Simulation summary

Pb<sub>5</sub>Si<sub>3</sub> (No. 8), cell parameters taken from Sn<sub>5</sub>Si<sub>3</sub> / HSE / calculated VBM–CBM gap: 0.0 eV
RbLi2As (R-3m) / r²SCAN / E<sub>f</sub>: -0.7 eV atom⁻¹